Computed values

formula; system; theory; remark; energy of segregation to the AlN free surface created by fracture, from a substitutional site in bulk NiAl (negative if exothermic) [eV]
Ti on Al sites at the coincidence-matched interface of N-terminated wurtzite AlN(000-1) with NiAl(110); Γ = 1/0.93 atoms/nm², 8:11 interface supercell, twisted by 12.4°, AlN lattice strained 3.7% and -2.7%; r²SCAN; "not checked against measurements; an idealized interface, with no sites tried inside the AlN; the conductor would break within itself first; includes a transfer of charge that parted faces wouldn't have"; -3.56